Calculated properties

Li5Ni3N3 in P-62m
functional: r2SCAN + SOC
remark: not checked against measurements
Fermi surface area summed over both spins: 26.6 Å⁻²
mean Fermi velocity: 6.10 ×10⁵ m/s
density of states at the Fermi level: 0.304 states/(eV atom)

Ta3B2 in P4/mbm
functional: DFT-r2SCAN
remark: not checked against measurements
Fermi surface area summed over both spins: 20.2 Å⁻²
mean Fermi velocity: 7.00 ×10⁵ m/s
density of states at the Fermi level: 0.243 states/(eV atom)

calcium nickel nitride (CaNiN) in P42/mmc
functional: LAK
remark: not checked against measurements
Fermi surface area summed over both spins: 22.0 Å⁻²
mean Fermi velocity: 4.66 ×10⁵ m/s
density of states at the Fermi level: 0.430 states/(eV atom)

cuprostibite (dicopper antimonide)
functional: DFT-PBEsol
remark: not checked against measurements
Fermi surface area summed over both spins: 27.5 Å⁻²
mean Fermi velocity: 9.84 ×10⁵ m/s
density of states at the Fermi level: 0.290 states/(eV atom)

fcc calcium
functional: RPBE
remark: not checked against measurements
Fermi surface area summed over both spins: 24.4 Å⁻²
mean Fermi velocity: 4.99 ×10⁵ m/s
density of states at the Fermi level: 1.45 states/(eV atom)

LaOs2Si2 in I4/mmm
functional: DFT-r2SCAN
remark: not checked against measurements
Fermi surface area summed over both spins: 19.0 Å⁻²
mean Fermi velocity: 5.87 ×10⁵ m/s
density of states at the Fermi level: 0.413 states/(eV atom)

Heusler AlHfNi2
functional: RPBE
remark: not checked against measurements
Fermi surface area summed over both spins: 31.6 Å⁻²
mean Fermi velocity: 4.18 ×10⁵ m/s
density of states at the Fermi level: 0.721 states/(eV atom)

V2B3 in Cmcm
functional: DFT-PBEsol
remark: not checked against measurements
Fermi surface area summed over both spins: 30.5 Å⁻²
mean Fermi velocity: 4.33 ×10⁵ m/s
density of states at the Fermi level: 0.395 states/(eV atom)

Ni2LuGe2 in I4/mmm
functional: LAK
remark: not checked against measurements
Fermi surface area summed over both spins: 28.6 Å⁻²
mean Fermi velocity: 5.50 ×10⁵ m/s
density of states at the Fermi level: 0.607 states/(eV atom)

half-Heusler SnAuMg in F-43m
functional: TASK
remark: not checked against measurements
Fermi surface area summed over both spins: 25.5 Å⁻²
mean Fermi velocity: 11.9 ×10⁵ m/s
density of states at the Fermi level: 0.314 states/(eV atom)

β-LiPb in Pm-3m
functional: DFT-r2SCAN
remark: not checked against measurements; the lattice has imaginary phonons at 295 K in one or more functionals
Fermi surface area summed over both spins: 36.6 Å⁻²
mean Fermi velocity: 15.7 ×10⁵ m/s
density of states at the Fermi level: 0.325 states/(eV atom)

A15 AlMo3 in Pm-3n
functional: r2SCAN + SOC
remark: not checked against measurements
Fermi surface area summed over both spins: 21.1 Å⁻²
mean Fermi velocity: 5.16 ×10⁵ m/s
density of states at the Fermi level: 0.419 states/(eV atom)

Li2MgIn in Fm-3m
functional: DFT-r2SCAN
remark: not checked against measurements
Fermi surface area summed over both spins: 26.3 Å⁻²
mean Fermi velocity: 10.8 ×10⁵ m/s
density of states at the Fermi level: 0.287 states/(eV atom)

orthorhombic iridium monosilicide
functional: TASK
remark: not checked against measurements; the lattice has imaginary phonons at 295 K in one or more functionals
Fermi surface area summed over both spins: 18.1 Å⁻²
mean Fermi velocity: 5.54 ×10⁵ m/s
density of states at the Fermi level: 0.301 states/(eV atom)

Heusler AlHfPd2 in Fm-3m
functional: DFT-r2SCAN
remark: not checked against measurements; the lattice has imaginary phonons at 295 K in one or more functionals
Fermi surface area summed over both spins: 27.4 Å⁻²
mean Fermi velocity: 5.42 ×10⁵ m/s
density of states at the Fermi level: 0.542 states/(eV atom)

SnNi2Hf2 in P4/mbm
functional: DFT-r2SCAN
remark: not checked against measurements; the lattice has imaginary phonons at 295 K in one or more functionals
Fermi surface area summed over both spins: 17.9 Å⁻²
mean Fermi velocity: 5.30 ×10⁵ m/s
density of states at the Fermi level: 0.369 states/(eV atom)

OsAl in Pm-3m
functional: RPBE
remark: not checked against measurements
Fermi surface area summed over both spins: 53.7 Å⁻²
mean Fermi velocity: 7.89 ×10⁵ m/s
density of states at the Fermi level: 0.681 states/(eV atom)

alpha′-InAg3
functional: DFT-HSE06
remark: not checked against measurements
Fermi surface area summed over both spins: 33.3 Å⁻²
mean Fermi velocity: 15.2 ×10⁵ m/s
density of states at the Fermi level: 0.262 states/(eV atom)

rock-salt titanium mononitride
functional: r2SCAN (VASP)
remark: not checked against measurements
Fermi surface area summed over both spins: 50.8 Å⁻²
mean Fermi velocity: 7.58 ×10⁵ m/s
density of states at the Fermi level: 0.407 states/(eV atom)

Ga2InAu2 in P63/mmc
functional: DFT-r2SCAN
remark: not checked against measurements
Fermi surface area summed over both spins: 24.9 Å⁻²
mean Fermi velocity: 10.9 ×10⁵ m/s
density of states at the Fermi level: 0.321 states/(eV atom)

fluorite-type purple gold
functional: DFT-PBEsol
remark: not checked against measurements
Fermi surface area summed over both spins: 30.3 Å⁻²
mean Fermi velocity: 12.0 ×10⁵ m/s
density of states at the Fermi level: 0.303 states/(eV atom)

pentatitanium trisilicide (Ti5Si3) in P63/mcm
functional: LAK
remark: not checked against measurements
Fermi surface area summed over both spins: 13.8 Å⁻²
mean Fermi velocity: 2.98 ×10⁵ m/s
density of states at the Fermi level: 0.462 states/(eV atom)

L12 AuCu3
functional: DFT-r2SCAN
remark: not checked against measurements
Fermi surface area summed over both spins: 33.2 Å⁻²
mean Fermi velocity: 10.8 ×10⁵ m/s
density of states at the Fermi level: 0.268 states/(eV atom)

RhSi in Pnma
functional: DFT-r2SCAN
remark: not checked against measurements
Fermi surface area summed over both spins: 10.7 Å⁻²
mean Fermi velocity: 3.74 ×10⁵ m/s
density of states at the Fermi level: 0.266 states/(eV atom)